{"compound": "PdAu3Sn6", "space_group": "P3m1", "system": "(11-20) surface, 6.8 Å film", "method": "PBEsol", "surface energy [J/m2]": 0.7}
{"compound": "ordered W0.5Mo0.5 (010)", "space_group": "Amm2, No. 38", "system": "8.9 Å film", "method": "EAM (force field)", "surface energy [J/m2]": 2.4}
{"compound": "MgScPt", "space_group": "Pnma", "system": "(001) surface, 16.5 Å film", "method": "LDA", "remark": "doubtful: it includes the strain energy of another functional's geometry", "surface energy [J/m2]": 1.4}
{"compound": "ZrPt5Zn4 (110)", "space_group": "P4/mmm, No. 123", "system": "8.2 Å film", "method": "PBEsol", "surface energy [J/m2]": 1.8}
{"compound": "CsPtF6 (11-20)", "space_group": "R-3m, No. 166", "system": "12.0 Å film", "method": "BLYP", "remark": "doubtful: it includes the strain energy of another functional's geometry", "surface energy [J/m2]": 0.1}
{"compound": "Fe5O8 (100)", "space_group": "C2/m, No. 12", "system": "14.3 Å film", "method": "HSE06", "remark": "doubtful: it includes the strain energy of another functional's geometry", "surface energy [J/m2]": 1.5}
{"compound": "ordered PdIn0.75Al0.25 (110)", "space_group": "P4/mmm, No. 123", "system": "8.9 Å film", "method": "SevenNet-0 (machine-learned potential)", "surface energy [J/m2]": 0.7}
{"compound": "Ca2Cu2Ga (010)", "space_group": "C2/c, No. 15", "system": "8.3 Å film", "method": "r2SCAN", "surface energy [J/m2]": 0.9}
{"compound": "MgAg3Zn3 (10-10)", "space_group": "P63/m, No. 176", "system": "13.0 Å film", "method": "LDA", "remark": "doubtful: it includes the strain energy of another functional's geometry", "surface energy [J/m2]": 1.6}
{"compound": "PbSn2Te3", "space_group": "Immm", "system": "(100) surface, 4.5 Å film", "method": "r2SCAN", "surface energy [J/m2]": 0.2}
{"compound": "ordered RhIn0.2Al0.8 (110)", "space_group": "P4/mmm, No. 123", "system": "8.4 Å film", "method": "r2SCAN+D3(BJ)-ATM", "surface energy [J/m2]": 2.2}
{"compound": "ordered W0.5Mo0.5Al (110)", "space_group": "P4mm, No. 99", "system": "4.6 Å film", "method": "r2SCAN", "surface energy [J/m2]": 1.9}
{"compound": "UPd2Ge2 (100)", "space_group": "I4/mmm, No. 139", "system": "4.1 Å film", "method": "MACE-MPA-0 (machine-learned potential)", "remark": "not the ground state", "surface energy [J/m2]": 1.3}
{"compound": "UBi2O6 (11-20)", "space_group": "P-3m1, No. 164", "system": "7.7 Å film", "method": "PBEsol+U", "surface energy [J/m2]": 0.6}
{"compound": "ordered PbS0.2Te0.8 (010)", "space_group": "C2/m, No. 12", "system": "9.0 Å film", "method": "r2SCAN+rVV10", "surface energy [J/m2]": 0.4}
{"compound": "Sr2PtSn6 (0001)", "space_group": "P-3m1, No. 164", "system": "18.0 Å film", "method": "HSE06", "remark": "doubtful: it includes the strain energy of another functional's geometry", "surface energy [J/m2]": 0.6}
{"compound": "Ba2SrGa (110)", "space_group": "P4/mmm, No. 123", "system": "14.5 Å film", "method": "r2SCAN", "surface energy [J/m2]": 0.4}
{"compound": "AuO (001)", "space_group": "C2/c, No. 15", "system": "5.1 Å film", "method": "r2SCAN", "surface energy [J/m2]": 1.1}
{"compound": "MgHf2Ir3 (101)", "space_group": "P4/mmm, No. 123", "system": "15.0 Å film", "method": "HSE06", "remark": "doubtful: it includes the strain energy of another functional's geometry", "surface energy [J/m2]": 2.3}
{"compound": "PdZn5 (010)", "space_group": "Cmmm, No. 65", "system": "5.8 Å film", "method": "HSE06", "remark": "doubtful: it includes the strain energy of another functional's geometry", "surface energy [J/m2]": 1.1}
{"compound": "W2MoGe2Si4 (110)", "space_group": "I4mm, No. 107", "system": "6.9 Å film", "method": "SevenNet-l3i5 (machine-learned potential)", "surface energy [J/m2]": 1.5}
{"compound": "NaMoF6 (001)", "space_group": "Fm-3m, No. 225", "system": "4.2 Å film", "method": "CHGNet 0.3.0 (machine-learned potential)", "surface energy [J/m2]": 0.1}
{"compound": "WPt5Cu4 (101)", "space_group": "P4/mmm, No. 123", "system": "10.9 Å film", "method": "BEEF-vdW", "remark": "doubtful: it includes the strain energy of another functional's geometry", "surface energy [J/m2]": 1.9}
{"compound": "Y3Pt2PdIn2Sn (010)", "space_group": "Amm2, No. 38", "system": "13.3 Å film", "method": "PBEsol", "surface energy [J/m2]": 1.6}
{"compound": "ordered Ba0.75Sr0.25 (100)", "space_group": "C2/m, No. 12", "system": "9.2 Å film", "method": "PET-MAD-S 1.6 (machine-learned potential)", "surface energy [J/m2]": 0.3}
{"compound": "ordered Ba0.5Ca0.5PtGa (11-20)", "space_group": "P-3m1, No. 164", "system": "8.8 Å film", "method": "PBEsol", "surface energy [J/m2]": 0.8}
{"compound": "DyCd2 (11-20)", "space_group": "P6/mmm, No. 191", "system": "4.9 Å film", "method": "MACE-MPA-0 (machine-learned potential)", "surface energy [J/m2]": 0.8}
{"compound": "IrCoGe4 (101)", "space_group": "P4/mmm, No. 123", "system": "10.0 Å film", "method": "BLYP", "remark": "doubtful: it includes the strain energy of another functional's geometry", "surface energy [J/m2]": 0.4}
{"compound": "La3Rh2PtSn3", "space_group": "P-62m", "system": "(10-10) surface, 12.9 Å film", "method": "vdW-DF2", "remark": "doubtful: it includes the strain energy of another functional's geometry", "surface energy [J/m2]": 0.8}
{"compound": "CoNiCu2 (11-20)", "space_group": "R3m, No. 160", "system": "5.0 Å film", "method": "EAM (force field)", "surface energy [J/m2]": 1.9}
{"compound": "SrPdP (11-20)", "space_group": "P-6m2, No. 187", "system": "6.1 Å film", "method": "SevenNet-0 (machine-learned potential)", "surface energy [J/m2]": 0.8}
{"compound": "HgSe (100)", "space_group": "Pmmn, No. 59", "system": "4.3 Å film", "method": "LDA", "remark": "doubtful: it includes the strain energy of another functional's geometry", "surface energy [J/m2]": 0.3}